Simulation summary

[RPBE//r2SCAN+rVV10] FeCl2(10-14), reaction Fe* + 2 Cl* + 2 HI(g) → Fe vacancy + FeI2(g) + 2 HCl(g) at a top Fe atom (originally bonded to 5 Cl), 1.50 nm² cell (remark: r2SCAN+rVV10 missed its lab check on which materials etch; includes a rearrangement of the surface; its electronic state is in doubt; the vacancy's form may be peculiar to r2SCAN+rVV10): overall reaction energy per atom removed = -0.03 eV
[rev-vdW-DF2//r2SCAN+rVV10] bulk solid SnO2 [P42/mnm], etch reaction SnO2(s) + 4 CF3COOH(g) → Sn(CF3COO)4(g) + 2 H2O(g) (remark: only r2SCAN+rVV10 has a lab check's verdict): overall reaction energy per atom removed = 0.42 eV
[HSE06-D3(BJ)//r2SCAN+rVV10] bulk solid NiF2 [P42/mnm], etch reaction NiF2(s) + 2 Hhfac(g) → Ni(hfac)2(g) + 2 HF(g) (remark: only r2SCAN+rVV10 has a lab check's verdict; a structure isn't fully relaxed; another spin state is close in energy): overall reaction energy per atom removed = 1.55 eV
[RPBE//r2SCAN+rVV10] bulk solid AgCl [Fm-3m], etch reaction AgCl(s) + TMEDA(g) → AgCl(TMEDA)(g) (TMEDA = tetramethylethylenediamine) (remark: only r2SCAN+rVV10 has a lab check's verdict): overall reaction energy per atom removed = 0.00 eV
[r2SCAN+rVV10] bulk solid MgCl2 [R-3m], etch reaction MgCl2(s) + SMe2(g) → MgCl2(SMe2)(g): overall reaction energy per atom removed = 1.66 eV
[ωB97M-V//r2SCAN+rVV10] MgF2(110), reaction Mg* + 2 F* + iPrOH(g) → Mg vacancy + MgF(OiPr)(g) + HF(g) at a top Mg atom (originally bonded to 5 F), lateral cell area of 1.58 nm² (remark: r2SCAN+rVV10 missed its lab check on which materials etch): overall reaction energy per atom removed = 6.60 eV
[r2SCAN+rVV10] bulk solid LaCl3 [P63/m], etch reaction LaCl3(s) + N2H4(g) → LaCl3(N2H4)(g): overall reaction energy per atom removed = 2.15 eV
[rev-vdW-DF2//r2SCAN+rVV10] bulk solid PbF2 [Fm-3m], etch reaction PbF2(s) + 2 HCl(g) → PbCl2(g) + 2 HF(g) (remark: only r2SCAN+rVV10 has a lab check's verdict): overall reaction energy per atom removed = 1.51 eV
[ωB97M-V//r2SCAN+rVV10] CdF2(111), reaction Cd* + 2 F* + CH3OH(g) → Cd vacancy + CdF(OCH3)(g) + HF(g) at a top Cd atom (originally bonded to 7 F), lateral cell area of 1.50 nm² (remark: r2SCAN+rVV10 missed its lab check on which materials etch): overall reaction energy per atom removed = 5.16 eV
[HSE06-D3(BJ)//r2SCAN+rVV10] α-PdCl2(110), reaction Pd* + 2 Cl* + Hhfac(g) → Pd vacancy + PdCl(hfac)(g) + HCl(g) at a top Pd atom (originally bonded to 4 Cl), 1.55 nm² cell (remark: r2SCAN+rVV10 missed its lab check on which materials etch): overall reaction energy per atom removed = 5.23 eV
[r2SCAN+rVV10] bulk solid GaF3 [R-3c], etch reaction GaF3(s) + CH3SH(g) → GaF2(SCH3)(g) + HF(g): overall reaction energy per atom removed = 2.62 eV
[rev-vdW-DF2//r2SCAN+rVV10] bulk solid InF3 [R-3c], etch reaction InF3(s) + 3 iPrOH(g) → In(OiPr)3(g) + 3 HF(g) (remark: only r2SCAN+rVV10 has a lab check's verdict): overall reaction energy per atom removed = 3.63 eV
[rev-vdW-DF2//r2SCAN+rVV10] clean β-Ga2O3(010) surface, reaction Ga* + 3 HCl(g) + 2 PEt3(g) → Ga vacancy holding 3 H + GaCl3(PEt3)2(g) at a top Ga atom (originally bonded to 3 O), lateral cell area of 1.37 nm² (remark: not checked against measurements; the surface is metastable, as it has a lower form): overall reaction energy per atom removed = -5.89 eV
[HSE06-D3(BJ)//r2SCAN+rVV10] HfO2(-111) (monoclinic, fluorinated surface, 18.3 F/nm²), reaction Hf* + 4 F* + 3 CH3COOH(g) → Hf vacancy + HfF(CH3COO)3(g) + 3 HF(g) at a top Hf atom (originally bonded to 6 F; already out on the surface, 6.3 Å from its lattice site), reconstructed surface, 1.31 nm² cell (remark: r2SCAN+rVV10 missed its lab check on which materials etch; the last uptake includes an O atom's return to its site; the surface has many rebuilt forms, and lower ones may exist; the surface is metastable, as it has a lower form): overall reaction energy per atom removed = 2.63 eV
[HSE06-D3(BJ)//r2SCAN+rVV10] β-phase ZrF4(100) with a single added ZrF4 unit, reaction Zr* + 4 F* + 2 Hacnac(g) → ZrF2(acnac)2(g) + 2 HF(g) (acnac = 4-iminopent-2-en-2-olate) at the added Zr atom (originally bonded to 6 F), lateral cell area of 1.54 nm² (remark: r2SCAN+rVV10 missed its lab check on which materials etch): overall reaction energy per atom removed = 1.53 eV
[rev-vdW-DF2//r2SCAN+rVV10] amorphous HfOF2 (a-HfOF2), reaction Hf* + 4 F* + 4 SiH4(g) → Hf vacancy + HfH4(g) + 4 SiH3F(g) at a top Hf atom (originally bonded to 6 F), lateral cell area of 1.39 nm² (remark: r2SCAN+rVV10 missed its lab check on which materials etch; one site of one small amorphous model): overall reaction energy per atom removed = 7.26 eV
[HSE06-D3(BJ)//r2SCAN+rVV10] BaF2(111), reaction Ba* + 2 F* + 2 Si(CH3)3(OCH3)(g) → Ba vacancy + Ba(OCH3)2(g) + 2 SiF(CH3)3(g) at a top Ba atom (originally bonded to 7 F), lateral cell area of 1.48 nm² (remark: r2SCAN+rVV10 missed its lab check on which materials etch): overall reaction energy per atom removed = 6.30 eV
[HSE06-D3(BJ)//r2SCAN+rVV10] fivefold site on the (100) surface of ScF3, reaction Sc* + 3 F* + CF3COOH(g) → Sc vacancy + ScF2(CF3COO)(g) + HF(g) at a top Sc atom (originally bonded to 5 F), lateral cell area of 1.62 nm² (remark: r2SCAN+rVV10 missed its lab check on which materials etch; includes a rearrangement of the surface; the vacancy's form may be peculiar to r2SCAN+rVV10): overall reaction energy per atom removed = 5.48 eV
[HSE06-D3(BJ)//r2SCAN+rVV10] clean CaO(100) surface, reaction Ca* + 2 HCl(g) + TMEDA(g) → Ca vacancy holding 2 H + CaCl2(TMEDA)(g) (TMEDA = tetramethylethylenediamine) at a top Ca atom (originally bonded to 5 O), lateral cell area of 1.37 nm² (remark: not checked against measurements): overall reaction energy per atom removed = -1.74 eV
[rev-vdW-DF2//r2SCAN+rVV10] bulk solid MnCl2 [R-3m], etch reaction MnCl2(s) + 2 CH3SH(g) → Mn(SCH3)2(g) + 2 HCl(g) (remark: only r2SCAN+rVV10 has a lab check's verdict): overall reaction energy per atom removed = 3.23 eV
[RPBE//r2SCAN+rVV10] anatase TiO2(101) after fluorination to 10.3 F nm⁻², reaction Ti* + 4 F* + 4 SiH4(g) → Ti vacancy + TiH4(g) + 4 SiH3F(g) at a top Ti atom (originally bonded to 4 O and 2 F), lateral cell area of 1.16 nm² (remark: r2SCAN+rVV10 missed its lab check on which materials etch): overall reaction energy per atom removed = 6.02 eV
[rev-vdW-DF2//r2SCAN+rVV10] CuCl(110), reaction Cu* + Cl* + H2O(g) → Cu vacancy + Cu(OH)(g) + HCl(g) at a top Cu atom (originally bonded to 3 Cl), lateral cell area of 1.60 nm² (remark: r2SCAN+rVV10 missed its lab check on which materials etch; the whole slab distorted, so it may not be the real surface): overall reaction energy per atom removed = 3.72 eV
[rev-vdW-DF2//r2SCAN+rVV10] fluorinated Y2O3(111) surface of the bixbyite phase at a F coverage of 3.1 nm⁻², reaction Y* + 3 F* + 3 HNMe2(g) → Y vacancy + Y(NMe2)3(g) + 3 HF(g) at a top Y atom (originally bonded to 3 O and 3 F), lateral cell area of 1.94 nm² (remark: r2SCAN+rVV10 missed its lab check on which materials etch): overall reaction energy per atom removed = 12.10 eV
[RPBE//r2SCAN+rVV10] chlorinated monoclinic HfO2(-111), with 9.2 Cl per nm², reaction Hf* + 4 Cl* + 3 Hacnac(g) → Hf vacancy + HfCl(acnac)3(g) + 3 HCl(g) (acnac = 4-iminopent-2-en-2-olate) at a top Hf atom (originally bonded to 4 O and 3 Cl), 1.31 nm² cell (remark: r2SCAN+rVV10 missed its lab check on which materials etch; includes the strain of a crowded layer; may include a rearrangement of the surface): overall reaction energy per atom removed = -1.64 eV